Computed values

| Formula | Symmetry | Functional | Mixing enthalpy with respect to Pm-3m PdCu and Pm-3m PdAg [meV per atom] |
|---|---|---|---|
| Pd-Cu-Ag compound Pd3Cu2Ag | No. 164 | RPA@r²SCAN | 21.91 |